crystal  case  method  remark  adsorption energy penalty vs. the clean surface (positive = weaker binding) [eV]
MoO2I2 on I-precovered Mo(321) (5.4 I/nm²)  surface cell area 1.11 nm²  RPBE//rev-vdW-DF2  the same calculation in rev-vdW-DF2 missed its lab check on clean surfaces; the layer rearranges into a higher form than its reference, and a lower one may exist; it may split as it lands  3.78
H2O adsorbate on Ir(211) precovered with acetylacetonate (acac) at an areal density of 1.6 nm⁻²  1.82 nm² cell, acac: acetylacetonate  rev-vdW-DF2  this method missed its lab check on clean surfaces; the layer rearranges into a lower form than its reference; the search may have missed a lower arrangement of the layer; the clean surface's cell may differ in width  -0.10
Ni(tmeda)Cl2 adsorbed on Ni/Si-terminated NiSi(111) precovered with 3.9 I per nm²  1.54 nm² cell, tmeda: tetramethylethylenediamine  RPBE//rev-vdW-DF2  the same calculation in rev-vdW-DF2 missed its lab check on clean surfaces; it may split as it lands; may be bound too weakly, as this method favours another spin; it binds differently on the clean surface  0.95
SiH3Cl adsorbed on Co/Si-terminated CoSi(100) precovered with 8.5 Cl per nm²  1.17 nm² cell  optB88-vdW//rev-vdW-DF2  the same calculation in rev-vdW-DF2 missed its lab check on clean surfaces; the surface itself rearranges; an adsorbed state may be short-lived; it may split as it lands; it binds differently on the clean surface  1.12
Ru(dmpd)2 adsorbed on Ru(10-15) precovered with 5.9 NH per nm²  1.69 nm² cell, dmpd: 2,4-dimethylpentadienyl  optB88-vdW//rev-vdW-DF2  the same calculation in rev-vdW-DF2 missed its lab check on clean surfaces; the layer rearranges into a higher form than its reference, and a lower one may exist; an adsorbed state may be short-lived; the search may have missed a lower arrangement of the layer  2.70
adsorbed SiH3N(CH3)2 on the Si-terminated tetragonal-phase WSi2(112) slab with a preadsorbed N(CH3)2 coverage of 4.0 nm⁻²  surface cell area 1.24 nm²  rev-vdW-DF2  this method missed its lab check on clean surfaces; it binds differently on the clean surface  0.94
Al(CH3CH(CH2)CH3)3 adsorbed on Al-terminated RuAl(100) precovered with 1.2 dmbd per nm²  1.61 nm² cell, dmbd: 2,3-dimethylbutadiene  RPBE//rev-vdW-DF2  the same calculation in rev-vdW-DF2 missed its lab check on clean surfaces; it binds differently on the clean surface  0.53
NH-precovered Rh(211) (7.9 NH per nm²) with adsorbed Rh(CH2CHCH2)3  surface cell area 1.78 nm²  RPBE//rev-vdW-DF2  the same calculation in rev-vdW-DF2 missed its lab check on clean surfaces; an adsorbed state may be short-lived; it may split as it lands  2.71
Si2H6 adsorbed on Si-terminated NbSi2(10-12) precovered with 7.8 CH3O per nm²  1.53 nm² cell  r²SCAN+rVV10//rev-vdW-DF2  the same calculation in rev-vdW-DF2 missed its lab check on clean surfaces; the surface itself rearranges; an adsorbed state may be short-lived; it may split as it lands; it binds differently on the clean surface  0.73